Simulation summary

1. SrAg₂Ge₂ (space group I4/mmm, No. 139): r²SCAN plasma energy ħω_p 5.42 eV, root-mean-square Fermi velocity 9.03 ×10⁵ m/s, resistivity–mean free path product (ρλ) 15.5 ×10⁻¹⁶ Ω m², ω_p,min 4.91 eV, maximum plasma energy ħω_p 6.34 eV, ρλ product along the best axis 11.7 ×10⁻¹⁶ Ω m²
2. SrPtAuIn2 (space group P4/nmm): r²SCAN plasma energy ħω_p 4.70 eV, root-mean-square Fermi velocity 6.58 ×10⁵ m/s, resistivity–mean free path product (ρλ) 15.6 ×10⁻¹⁶ Ω m², ω_p,min 3.77 eV, maximum plasma energy ħω_p 5.10 eV, ρλ product along the best axis 13.0 ×10⁻¹⁶ Ω m²
3. HfZrTiNiPd₃As₄ (space group Pm, No. 6): r²SCAN plasma energy ħω_p 0.83 eV, root-mean-square Fermi velocity 2.21 ×10⁵ m/s, resistivity–mean free path product (ρλ) 168 ×10⁻¹⁶ Ω m², ω_p,min 0.59 eV, maximum plasma energy ħω_p 1.00 eV, ρλ product along the best axis 109 ×10⁻¹⁶ Ω m²
4. Sc4Rh5Zn (space group P4/mmm): r²SCAN plasma energy ħω_p 4.06 eV, root-mean-square Fermi velocity 6.25 ×10⁵ m/s, resistivity–mean free path product (ρλ) 20.3 ×10⁻¹⁶ Ω m², ω_p,min 3.91 eV, maximum plasma energy ħω_p 4.35 eV, ρλ product along the best axis 18.1 ×10⁻¹⁶ Ω m²